## PdCo₇ (No. 225)
DFT-r2SCAN results
average volume per atom: 11.5 Å3/atom

## Ni₃Zr₂ (No. 43)
DFT-r2SCAN results
magnetic moment per atom: 0.00 μ_B/atom

## Mn₃NbHf₂ (No. 194), double counting: fixed, bands: r2scan, kelvin: 600
r2SCAN+DMFT at 600 K with a fixed double counting, paramagnetic, with an assumed rate for phonons results
ρ(T = 600 K) calculated within DMFT: 94 uOhm cm

## calcium thiogallate (CaGa₂S₄) (No. 70)
r2SCANh results
theoretical VBM–CBM gap: 3.88 eV
observed: band gap = 4.2 eV (orthorhombic)

## InZnFe₆N₂ (No. 166)
DFT-r2SCAN results
density ρ: 7.76 g/cm3
energy relative to competing phases: 65 meV/atom
cohesive energy: 4.16 eV atom⁻¹
electronic density of states at the Fermi level N(E_F): 0.68 per eV per atom

## Ge₃As₂P (No. 12)
DFT-r2SCAN results
theoretical VBM–CBM gap: 0.94 eV

## ordered PbZr₀.₅Ti₀.₅O₃ (No. 99)
DFT-HSE06 results
theoretical direct gap E_g^dir: 3.93 eV

## ordered Hg₀.₅Zn₀.₅S (No. 156)
DFT-HSE06 results
average volume per atom: 22.9 Å3/atom

## Nb₃Te₂ (No. 139)
optB86b-vdW results
E_form: -0.34 eV atom⁻¹

## distrontium cerate (Sr₂CeO₄) (No. 55)
DFT-HSE06 results
theoretical VBM–CBM gap: 4.28 eV

## AuLa₄Te₃ (No. 65)
DFT-r2SCAN results
average volume per atom: 33.5 Å3/atom

## ZnOs₂Ti₃ (No. 123)
the bands' velocities (r2SCAN, with PBEsol's spin-orbit correction) results
unscreened free-carrier plasma energy (r2SCAN meta-GGA, any SOC correction included): 1.83 eV